Simulation summary

At the optB88-vdW//rev-vdW-DF2 level, the reaction Ru(EtCp)2* → Ru(EtCp)* + (EtCp)* on Ru(10-15) precovered with 11.8 H per nm² (1.69 nm² cell) (remark: the same calculation in rev-vdW-DF2 missed its lab check on clean surfaces' barriers) shows an energy of the transition state relative to the gas-phase reactant of -1.06 eV and an energy of the transition state less that on the clean surface, both relative to the gas of 1.80 eV.